Calculated properties

GFN1-xTB (tight binding) run on dhcp Ag finished: E − E_bcc = -35.99 meV atom⁻¹
DFT (PBE) run on fcc In finished: E − E_bcc = -10.64 meV atom⁻¹
DFT-LDA run on K (space group R-3m) (remark: doubtful: it includes the strain energy of another functional's geometry) finished: E − E_bcc = -4.38 meV atom⁻¹
EAM (force field) run on hcp Nb (space group P6_3/mmc) (remark: doubtful: it relaxed to a cell whose proportions differ from the given one's by over 8%) finished: E − E_bcc = 187.0 meV atom⁻¹
optB88-vdW run on Ta (space group Fm-3m) (remark: doubtful: it includes the strain energy of another functional's geometry) finished: E − E_bcc = 249.9 meV atom⁻¹
GFN1-xTB (tight binding) run on ω-Ti finished: E − E_bcc = 21.22 meV atom⁻¹
r2SCAN meta-GGA run on hcp Cr (remark: doubtful: it includes the strain energy of another functional's geometry) finished: E − E_bcc = 485.2 meV atom⁻¹
PET-MAD-S 1.6 (machine-learned potential) run on Zr (space group Fm-3m) finished: E − E_bcc = -54.33 meV atom⁻¹